At the r²SCAN+rVV10 level, Nb1 Te3 (Cmcm, orthorhombic) shows a R(450 nm) of 47 %, a R(550 nm) of 41 %, a R(633 nm) of 41 % and a R(650 nm) of 41 %.